1. HfGa intermetallic (I4$_{1}$/amd): DFT (r2SCAN) N(E$_{F}$) 0.39 per eV per atom
2. Ca$_{3}$Mg$_{2}$FeC$_{6}$O$_{18}$ (P$\bar{1}$): hybrid DFT (HSE06) computed electronic band gap 4.12 eV
3. AuAlSn intermetallic (C2/m): DFT (r2SCAN) absorption cross section per unit volume of a small sphere in water from 400 to 700 nm 8.8 μm²/μm³, absorption cross section per unit volume of a small sphere in water from 700 to 1350 nm 2.7 μm²/μm³
4. Cu$_{7}$Ag intermetallic (C2/m): DFT (r2SCAN) bare conduction-electron plasma energy E$_{p}$ 8.83 eV, unscreened plasma energy (minimum over polarisation directions) 8.63 eV, localized surface plasmon resonance quality factor −ε$_{1}$/ε$_{2}$ at 633 nm 1.4, fraction of incident sunlight absorbed by an opaque specimen 18 %, luminous transmittance of a 10 nm thick film 41 %, interband ε$_{2}$ averaged over 800–2500 nm 2.0
5. MgHfIrGa intermetallic (F$\bar{4}$3m): DFT (r2SCAN) ħω_p 3.68 eV, rms band velocity at the Fermi level 4.45 ×10⁵ m/s, ρ·λ 16.8 ×10⁻¹⁶ Ω m²
6. VRh$_{2}$ intermetallic (Pnma): DFT (r2SCAN) imaginary part of the dielectric constant due to interband transitions at 0.5 eV 85, imaginary part of the dielectric constant due to interband transitions at 0.75 eV 53, imaginary part of the dielectric constant due to interband transitions at 1 eV 44, imaginary part of the dielectric constant due to interband transitions at 1.25 eV 39, imaginary part of the dielectric constant due to interband transitions at 1.5 eV 42, imaginary part of the dielectric constant due to interband transitions at 2 eV 45
7. TlCeIn$_{2}$Br$_{6}$ (thallium cerium indium bromide) (R3): r2SCAN+U shifted to the HSE06 gap long-wavelength refractive index 1.87, electronic dielectric constant 3.48, n at 589 nm 1.91, long-wavelength birefringence 0.029, Δn at 589 nm 0.033, V$_{d}$ 26
8. La3Pd4 (R-3): DFT (r2SCAN) number of electrons in occupied 5d states per La atom 2.0, barycentre of the filled part of the La 5d band referenced to the Fermi energy -2.46 eV, number of electrons in occupied 4f states per La atom 0.2, barycentre of the filled part of the La 4f band referenced to the Fermi energy -2.48 eV, number of electrons in occupied 4d states per Pd atom 9.2, barycentre of the filled part of the Pd 4d band referenced to the Fermi energy -3.26 eV
9. SrNi$_{2}$Sb$_{2}$ (strontium nickel antimonide) (I4/mmm): DFT (r2SCAN) volume 21.3 A^3/atom
10. CsLiMnS$_{2}$ (cesium lithium manganese sulfide) (I$\bar{4}$m2): DFT (r2SCAN) enthalpy of formation -1.42 eV/atom
11. Sr$_{2}$AgSn intermetallic (Fm$\bar{3}$m): DFT (r2SCAN) real part of the relative permittivity at 633 nm -1.6, imaginary part of the dielectric function at 633 nm 14
12. TaPdAu intermetallic (Imm2): DFT (r2SCAN) imaginary part of the dielectric constant due to interband transitions at 3 eV 14, imaginary part of the dielectric constant due to interband transitions at 5 eV 13
13. Ti$_{4}$CAs$_{2}$P (P$\bar{3}$m1): DFT (r2SCAN) principal component of the electric field gradient at the phosphorus site 0.27 ×10²¹ V/m², EFG asymmetry (P) 0.00
14. C$_{14}$H$_{10}$CuO$_{4}$ (P2$_{1}$/c): r2SCAN+rVV10 shifted to the HSE06 gap energy at which direct absorption first reaches 1 per micrometre 3.66 eV, computed absorption edge offset above E$_{g}$ 0.65 eV, energy at which direct absorption first reaches 10 per micrometre 3.71 eV, coefficient of direct absorption for 589 nm light 0.00 per μm, photovoltaic efficiency limit of a 0.5 μm film from direct optical transitions 1.0 %
15. RbNa₂AsS₄ (I4̄2m): r2SCAN+rVV10 volume 26.3 A^3/atom
16. ErIrSn intermetallic (P$\bar{6}$2m): DFT (r2SCAN) bulk modulus B 134 GPa